DFT results

RPBE ΔSCF on r2SCAN+rVV10 geometries predicts that a surface Ti atom (bonded to 5 N, and to F of the adsorbate; level with the adsorbate-free surface's top heavy atom; one of 4 alike) beside the adsorbed product of the step MoF6 → MoF5* + F* on bare TiN(100) (coverage 0.86 per nm²) (remark: its lab check passed, but had no case like this; the program warned about the relaxation's electronic state; may be in another magnetic state; its calibration, in a metal, may not carry over; the product may have lower forms; may include a change of magnetic state) has a core-level Ti 2p3/2 binding energy (from the Fermi level, calibrated to one measured line) of 454.46 eV.